Computed values

YAlSi2 (P-3m1) | GGA-PBEsol | atomic volume 19.2 A^3/atom
monoclinic C8H8I4 (P21/c) | HSE06+D3 | I-site bond distance averaged over the first neighbor shell 2.092 angstrom